| compound | space group | system | method | remark | result |
|---|---|---|---|---|---|
| δ-Pd₂Al₃ | - | W_Al defect (6-fold site), 2.38% W-doped | HSE | - | density of states N(E) averaged over approximately EF ± 0.4 eV 0.217 states/eV per atom |
| Sc₂NiIn₂Sn₄ | No. 65 | - | PET-OMat-S (machine-learned potential) | - | average volume per atom 22.6 Å³/atom |
| HfSn₂S₃Se₃ | No. 156 | As_S defect (site 2 of 3), 1-in-12 replacement | r2SCAN+rVV10 | doubtful: the moment doesn't fit the electron count, so bands are partly filled on this k-mesh | total spin moment per cell 0.787 μ_B; maximum spin magnetic moment on a single atom 0.173 μ_B |
| AgAl5 | P3m1 | neutral Al interstitial, 48-atom cell | HSE | - | density of states N(E) averaged over approximately EF ± 0.4 eV 0.328 states/eV per atom |